| Crystal | Space group | Functional | Density of states within about 0.2 eV of the Fermi level [states/eV per atom] |
|---|---|---|---|
| Ti5Al2C3 | R-3m | LDA | 0.348 |